Pb6GeO8 (F-43m), (110) surface by band alignment in G0W0 (on r2SCAN's bands) → ionisation energy by G0W0 6.39 eV, electron affinity by G0W0 2.70 eV, barrier for holes from rutile TiO2 by G0W0 -1.78 eV, limiting barrier from rutile TiO2 by G0W0 -1.78 eV, barrier for electrons from rutile TiO2 by G0W0 at the most stable face 2.08 eV
L12 Pt3Ni, (111) slab by r2SCAN → surface energy 1.70 J/m²
cubic Laves phase Cr2Hf, no spin by r2SCAN → shear modulus 72.5 GPa, Young's modulus 194 GPa
Ti10Ga3Sb3 (P-62m) by r2SCAN → volume 17.5 Å³ per atom
SnAg3P7 (P21/m, no. 11) by a search for surface states (r2SCAN) → computed reach of empty surface states into the gap 0.08 eV, computed reach of filled surface states into the gap 0.07 eV, computed part of the gap that surface states fill 0.15 eV
Hf2N (P42/mnm) by PBEsol → magnetic moment 0.00 μB per atom
Sc3Si5 (P-62m, no. 189), dilute Mo dopant by r2SCAN → heat of solution of Mo 0.07 eV, heat of solution of Mo at saturation 1.49 eV, change of volume by one atom of Mo 5.1 Å³
Ru5TaSi4 (P4/mmm, no. 123) by r2SCAN → magnetic moment 0.00 μB per atom
Hf2CH2 (P-3m1, no. 164) by r2SCAN → share of the equilibrium shape on {0001} 35.1 %
BiTaO4 (Pnna), Sb on Ta's site by r2SCAN, against HSE06's band edges → defect's donor level, below the conduction-band bottom 3.94 eV, defect's acceptor level, above the valence-band top 3.76 eV, defect's deepest level, from the nearer band edge 0.70 eV
CdAs2 (I4122, no. 98) by r2SCANh → computed band gap 1.07 eV; vs measured: band gap = 1.0 eV (approximate value, crystalline)
AlTi2 (I4/mcm, no. 140), (110) slab by r2SCAN → work function 2.75 eV
Ti3SiN2 (P63/mmc), interstitial Al by r2SCAN (remark: with the framework broken) → binding energy of one added Al atom -2.30 eV
YPS4 (P-1) by rev-vdW-DF2 → magnetic moment 0.00 μB per atom
SrLa4Si3O13 (P63) by an optimally tuned hybrid (PBE-based, with a spin-orbit correction) → computed excess of the least direct gap over the band gap, by the optimally tuned hybrid 0.00 eV
HgCu2GeSeS3 (Cm, no. 8), W replacing Cu by a hydrogen-like model (on r2SCAN's band mass) (remark: a hydrogen-like estimate) → defect's donor level, below the conduction-band bottom 0.01 eV